Q: What does BEEF-vdW on rev-vdW-DF2 geometries give for an ordered monolayer of the phosphonic acid C6H6F9O3P (R-PO(OH)2 → RPO3H* + ½ H2, R = 1H,1H,2H,2H-perfluorohexyl) on clean Au(111) (molecular coverage 3.43 nm⁻², 1 per periodic cell) (remark: this kind of calculation missed its lab check; such changes were mostly too negative; without the herringbone reconstruction)?
A: The work function change upon coating is 1.03 eV.

Task: estimate the rev-vdW-DF2 result for an ordered monolayer of the alcohol C10H5F17O (R-OH → RO* + H*, R = 1H,1H,2H,2H-perfluorodecyl, H* on a surface anion) on clean rutile SnO2 (110) surface (molecular coverage 3.11 nm⁻², 2 per periodic cell) (remark: this kind of calculation missed its lab check; sensitive to the slab's thickness; such changes were mostly too negative).
Answer: ΔΦ (vacuum level shift, no band bending) 0.08 eV

Q: What does BEEF-vdW on rev-vdW-DF2 geometries give for an ordered monolayer of the amine C8H19N (R-NH2 → RNH2*, R = octyl) on bare Pt(111) (3.75 molecules per nm², 1 per cell) (remark: this kind of calculation missed its lab check; such changes were mostly too negative)?
A: The work function change upon coating is -3.09 eV.

Q: What does BEEF-vdW on rev-vdW-DF2 geometries give for an ordered monolayer of the carboxylic acid C7HF5O2 (R-COOH → RCOO* + ½ H2, R = pentafluorophenyl) on clean Ta(110) (molecular coverage 3.26 nm⁻², 2 per periodic cell) (remark: this kind of calculation missed its lab check; such changes were mostly too negative; a carboxylate has bent over, and binds through its carbon too)?
A: The work function change upon coating is 0.13 eV.

Task: estimate the r2SCAN+rVV10 on rev-vdW-DF2 geometries result for an ordered monolayer of the alcohol C4H10O (R-OH → RO* + H*, R = butyl, H* on a surface anion) on clean alpha-Al2O3 (1-102) (molecular coverage 2.74 nm⁻², 2 per periodic cell) (remark: this kind of calculation missed its lab check; such changes were mostly too negative; protons moved, so the layer isn't quite the equation's product).
Answer: ΔΦ (vacuum level shift, no band bending) -1.31 eV

Q: What does optB88-vdW on rev-vdW-DF2 geometries give for an ordered monolayer of the carboxylic acid C12H22O2 (R-COOH → RCOO* + ½ H2, R = undec-10-enyl) on bare Al(111) (4.84 molecules per nm², 1 per cell) (remark: this kind of calculation missed its lab check; such changes were mostly too negative; noisy by about 0.05 eV; a thicker slab binds a little more weakly)?
A: The work function change upon coating is -1.33 eV.

Q: What does optB88-vdW on rev-vdW-DF2 geometries give for an ordered monolayer of the phosphonic acid C4H11O3P (R-PO(OH)2 → RPO3H* + H*, R = butyl, H* on a surface anion) on clean rutile TiO2 (110) surface (molecular coverage 2.61 nm⁻², 1 per periodic cell) (remark: this kind of calculation missed its lab check; sensitive to the slab's thickness; such changes were mostly too negative)?
A: The ΔΦ (vacuum level shift, no band bending) is -1.19 eV.

Q: What does r2SCAN+rVV10 on rev-vdW-DF2 geometries give for an ordered monolayer of the thiol C12H26S (R-SH → RS* + H*, R = dodecyl, H* on a surface anion) on bare tetragonal SrTiO3(001), TiO2-ended (molecular coverage 3.3 nm⁻², 1 per periodic cell) (remark: this kind of calculation missed its lab check; such changes were mostly too negative)?
A: The ΔΦ (vacuum level shift, no band bending) is 0.36 eV.

Task: estimate the BEEF-vdW on rev-vdW-DF2 geometries result for an ordered monolayer of the carboxylic acid C7HF5O2 (R-COOH → RCOO* + H*, R = pentafluorophenyl, H* on a surface anion) on bare (10-10) surface of AlN (molecular coverage 4.32 nm⁻², 2 per periodic cell) (remark: this kind of calculation missed its lab check; such changes were mostly too negative).
Answer: ΔΦ (vacuum level shift, no band bending) 0.53 eV

Task: estimate the optB88-vdW on rev-vdW-DF2 geometries result for an ordered monolayer of the thiol C6H5F9S (R-SH → RS* + ½ H2, R = 1H,1H,2H,2H-perfluorohexyl) on clean Cu(100) (molecular coverage 3.16 nm⁻², 1 per periodic cell) (remark: this kind of calculation missed its lab check; without the metal adatoms that real thiolates bind; such changes were mostly too negative; noisy by about 0.05 eV).
Answer: work function change upon coating 0.11 eV

Task: estimate the r2SCAN+rVV10 on rev-vdW-DF2 geometries result for an ordered monolayer of the thiol C11H25NS (R-SH → RS* + H*, R = 11-aminoundecyl, H* on a surface anion) on clean monoclinic ZrO2(-111) (molecular coverage 2.25 nm⁻², 1 per periodic cell) (remark: this kind of calculation missed its lab check; such changes were mostly too negative).
Answer: ΔΦ (vacuum level shift, no band bending) -1.36 eV